Q: What does r2SCAN+rVV10//rev-vdW-DF2 give for N2O* → N2* + O* on Ru(0001) with 3.1 Me-amd per nm² (1.59 nm² cell, Me-amd: N,N'-dimethylacetamidinate) (remark: the same calculation in rev-vdW-DF2 missed its lab check on clean surfaces' barriers; the saddle has no imaginary mode on a rigid slab; the saddle is mainly another motion than the bond's breaking)?
A: The forward activation barrier from the adsorbed reactant is 0.25 eV, the ETS − E(separately adsorbed products) is 3.23 eV and the ETS relative to the gas-phase reactant is -1.24 eV.

Q: What does rev-vdW-DF2 give for the reaction Ir(cod)(Cp)* → Ir(cyclo[CCH2CH2CHCHCH2CH2CH])(Cp)* + H* on Ir(111) precovered with 7.4 O per nm² (1.61 nm² cell, cod: 1,5-cyclooctadiene) (remark: this method missed its lab check on clean surfaces' barriers; the barrier may be too high, as the path starts above the reactants' lowest state)?
A: The forward activation barrier from the adsorbed reactant is 1.44 eV and the ΔEa,app (covered − clean), with gas-phase reference states is 0.79 eV.

Q: What does r2SCAN+rVV10//rev-vdW-DF2 give for the reaction MoO2(acac)2* → MoO(acac)2* + O* on Mo(321) precovered with 5.4 Al per nm² (1.67 nm² cell, acac: acetylacetonate) (remark: the same calculation in rev-vdW-DF2 missed its lab check on clean surfaces' barriers)?
A: The forward activation barrier from the adsorbed reactant is 1.31 eV and the ETS relative to the gas-phase reactant is -5.50 eV.

Q: What does optB88-vdW//rev-vdW-DF2 give for the reaction Rh(acac)(cod)* → Rh(acac)* + cod* on Rh(111) precovered with 23.5 B per nm² (1.57 nm² cell, acac: acetylacetonate, cod: 1,5-cyclooctadiene) (remark: the same calculation in rev-vdW-DF2 missed its lab check on clean surfaces' barriers; the surface itself rearranges; an adsorbed state may be short-lived; the layer has a lower arrangement that the search missed; the barrier may be far too high, as the path may not begin at the reactant's lowest pose; the layer rearranges into a higher form than its reference, and a lower one may exist; the search may have missed a lower arrangement of the layer; the path may rise further; only an estimate, as no saddle converged)?
A: The forward activation barrier from the adsorbed reactant is 0.72 eV.

Q: What does r2SCAN+rVV10//rev-vdW-DF2 give for the reaction Al(N(CH3)2)3* → Al(N(CH3)2)2* + N(CH3)2* on Al-terminated RuAl(100) precovered with 1.9 chd per nm² (1.61 nm² cell, chd: 1,3-cyclohexadiene) (remark: the same calculation in rev-vdW-DF2 missed its lab check on clean surfaces' barriers; the layer rearranges into a higher form than its reference, and a lower one may exist)?
A: The forward activation barrier from the adsorbed reactant is 0.79 eV, the ETS relative to the gas-phase reactant is -0.62 eV and the ΔEa,app (covered − clean), with gas-phase reference states is 1.57 eV.